First-principles data

Within DFT (r2SCAN), a neutral vacant Cu site (VCu) in CaCuO2 (Cmmm) (under copper-rich conditions) (remark: Another defect let the crystal relax to a form that is 9 meV per atom lower, so the crystal is unstable at 0 K, and these numbers are for the undistorted form) is found to have a formation energy E_f of 1.81 eV.

Within DFT (r2SCAN), a neutral vacant Y site (VY) in Y6Pd2Ag (Immm) (8l Wyckoff site, x = 0, y = 0.31, z = 0.24, yttrium-rich) is found to have a formation energy E_f of 1.88 eV.

Within DFT (r2SCAN), a neutral vacant Al site (VAl) in HfGa2-type TiAl2 (8e site (0, 0.25, 0.12), under Al-rich conditions) is found to have a formation energy E_f of 2.03 eV.

Within DFT (r2SCAN), a neutral vacant Mg site (VMg) in D03 LaMg3 (Wyckoff position 8c at (0.25, 0.25, 0.25), Mg-rich limit) is found to have a formation energy E_f of 0.96 eV.

Within DFT (r2SCAN), a neutral vacant O site (VO) in Mg3IrO6 (R-3) (18f (0.02, 0.2, 0.4), under oxygen-rich growth conditions) is found to have a formation energy E_f of 2.84 eV.

A neutral vacant Ca site (VCa) in Ca2MnCrO6 (P-1) (2i, frac. coords. 0.01 0.54 0.25, μ_Ca at the Ca-rich limit) was studied in r2SCAN+U, where its formation energy E_f equals 8.70 eV.

A neutral vacant Cl site (VCl) in CsBC3ClF9 (P213) (under chlorine-rich conditions) was studied in DFT (r2SCAN), where its formation energy E_f equals 3.56 eV.

A neutral vacant Pd site (VPd) in LaPd (Cmcm) (under palladium-rich conditions) was studied in DFT (r2SCAN), where its formation energy E_f equals 1.96 eV.

A neutral Ba vacancy in BaErAgS3 (C2/m) (Ba-rich) was studied in DFT (r2SCAN), where its formation energy E_f equals 6.08 eV.

Within DFT (r2SCAN), a neutral vacant La site (VLa) in scheelite-type LaAsO4 (under lanthanum-rich conditions) is found to have a formation energy E_f of 15.07 eV.

Within DFT (r2SCAN), a neutral vacant Ti site (VTi) in Ti10Ga6C (P-31m) (Wyckoff position 2d (1/3, 2/3, 0.5), Ti-rich conditions) is found to have a formation energy E_f of 2.24 eV.

A neutral vacant Ru site (VRu) in YRuO3 (Pnma) (under ruthenium-rich conditions) was studied in DFT (r2SCAN), where its formation energy E_f equals 0.19 eV.